* tetragonal WAg2Cu [P4/mmm]: EAM (force field) lowest zone-center optical phonon frequency (negative if imaginary) 84.49 cm⁻¹
* TiPd2 [I4/mmm], -3% uniaxial strain along [001]: PET-MAD-S 1.6 (machine-learned potential) lowest zone-center optical phonon frequency (negative if imaginary) 144.3 cm⁻¹
* orthorhombic BaAg2SiS4 [I222]: GGA-PBEsol lowest zone-center optical phonon frequency (negative if imaginary) 33.15 cm⁻¹
* orthorhombic MgLa2 [Cmcm], +1% (001) biaxial strain: SevenNet-l3i5 (machine-learned potential) lowest zone-center optical phonon frequency (negative if imaginary) 25.12 cm⁻¹